First-principles data

crystal & symmetry & system & functional & remark & result \\
\hline
Al$_3$AsS$_3$ & Cm, monoclinic & - & HSE06 & - & calculated energy gap 2.4 eV \\
Mo$_2$Ru & I4/mmm, tetragonal & - & r2SCAN & - & volume per atom 15 Å3/atom \\
Ag2HgSnS2Te2 & Fmm2 & - & SCAN & doubtful: it includes the strain energy of another functional's geometry & ΔE$_f$ -0.2 eV/atom \\
Ca$_5$Ga$_2$P$_4$ & Cmce, orthorhombic & at 2 GPa & PBEsol & - & volume per atom 25 Å3/atom \\
Sr$_2$RuCuZn$_6$ & C2/m, monoclinic & +3% biaxial strain in the (001) plane & BEEF-vdW & - & D(E) averaged from about 0.2 eV below to about 0.2 eV above E$_F$ 0.440 states/eV per atom; strain energy per atom 5.462 meV atom⁻¹; half-trace of the in-plane stress tensor (compression negative) 1.238 GPa \\
LuAu$_2$ & P6/mmm, hexagonal & +1.2% uniaxial strain along [0001] & HSE06 & without LO-TO splitting & highest optical phonon frequency at Γ 153 cm^-1 \\
NiCu$_5$Al$_4$ & P3m1, trigonal & - & EAM (force field) & - & bulk modulus 78 GPa \\
Na$_2$IrF$_6$ & P$\bar{3}$1m, trigonal & - & SevenNet-0 (machine-learned potential) & - & volume per atom 14 Å3/atom \\
Co$_4$FePtNi$_{12}$ & P$\bar{1}$, triclinic & - & r2SCAN & - & D(E) averaged from about 0.4 eV below to about 0.4 eV above E$_F$ 0.932 states/eV per atom; spin polarisation in the vicinity of the Fermi level -70.03 %; largest single-site spin moment (m$_{max}$) 3.091 μ_B \\
Ti$_3$Mo$_2$Al & P4/mmm, tetragonal & - & r2SCAN & - & ΔE$_f$ -0.2 eV/atom \\
CaCdCu$_4$O$_6$ & Pmm2, orthorhombic & - & vdW-DF3-opt1 & - & D(E) averaged from about 0.4 eV below to about 0.4 eV above E$_F$ 0.288 states/eV per atom \\
HfPdGa & P-62m & - & HSE06 & - & polycrystalline shear modulus in the Voigt-Reuss-Hill approximation 77.53 GPa; isotropic Young's modulus in the Voigt–Reuss–Hill (VRH) scheme 199.5 GPa; elastic tensor component C$_{11}$ 258.4 GPa; elastic tensor component C$_{12}$ 100.3 GPa; elastic tensor component C$_{13}$ 120.1 GPa; elastic tensor component C$_{33}$ 206.8 GPa \\
ordered Cd$_{0.2}$Zn$_{0.8}$S$_{0.2}$Se$_{0.8}$ & I$\bar{4}$m2, tetragonal & - & PBEsol & - & frequency of the lowest Γ-point optical mode (negative values denote imaginary frequencies) 38.21 cm^-1 \\
C$_{11}$H$_{13}$ClN$_2$O & P$\bar{1}$, triclinic & +1% uniaxial strain along [100] & r2SCAN+D4 & doubtful & direction-averaged hole mass m$_h$ (harmonic mean) 5.407 m₀ \\
tetragonal CsO$_2$ & I4/mmm, tetragonal & +1.2% biaxial strain in the (001) plane & optB88-vdW & doubtful: the average over energy may be far from the value at the Fermi level itself, and can even change the other way & D(E) averaged from about 0.2 eV below to about 0.2 eV above E$_F$ 2.310 states/eV per atom \\
TaCr$_2$MnO$_8$ & Cm, monoclinic & - & N12 & doubtful: it includes the strain energy of another functional's geometry & ΔE$_f$ -2.0 eV/atom \\